Computed values

θ-alumina in #12, Si incorporated on the Al sublattice, Al site surrounded by 4 O atoms averaging 1.77 Å away, m_tot(q = +1) = 0 μB, m_tot(q = 0) = 1 μB; HISS (remark: one charge is never the lowest (negative U)); total mass-weighted distortion ΔQ (+1/0) 2.34 amu^½ Å; maximum displacement of any atom between the q = +1 and q = 0 geometries 0.23 angstrom